Computed values

carbon diffusion along the CSL heterointerface of Cu(111) and Ti(0001), 4:3 surface unit cells, twist angle 30°, in-plane strain in Ti of -0.6% and -0.6% by RPBE (remark: the same calculation in r2SCAN missed its lab check; an idealized interface) => substitutional C energy relative to the most stable C site there 0.74 eV
intergranular diffusion of C along the Σ9 (221)[1-10] symmetric tilt boundary in fcc Au by DFT (r2SCAN) (remark: this method missed its lab check) => substitutional C energy relative to the most stable C site there 0.23 eV, energy of interstitial C above the most favourable C configuration there 0.00 eV
C diffusion along the coincidence interface of Ir(111) with N-terminated wurtzite AlN(000-1), lattices matched 4:3 by surface cells, in-plane rotation 30°, AlN lattice strained to fit by 1% and 1% by RPBE (remark: the same calculation in r2SCAN missed its lab check; an idealized interface) => substitutional C energy relative to the most stable C site there 0.72 eV, energy of interstitial C above the most favourable C configuration there 0.00 eV